formula, space group, case, functional, result
ZrPt2CoSi4, Pm, -, GGA-PBE, ΔE_f -0.5 eV atom⁻¹
GeSi7C8, P3m1, -, SevenNet-l3i5 (machine-learned potential), G_H 125.0 GPa; E_VRH 312.8 GPa; second-order elastic constant C11 393.6 GPa; second-order elastic constant C12 150.1 GPa; second-order elastic constant C13 87.27 GPa; second-order elastic constant C33 447.2 GPa
ZrTi2MoN4, R3m, at 1.5 gigapascals, SCAN, computed energy band gap 0.0 eV
Zn2SSe, P4/nmm, -, PET-MAD-S 1.6 (machine-learned potential), ΔE_f -0.6 eV atom⁻¹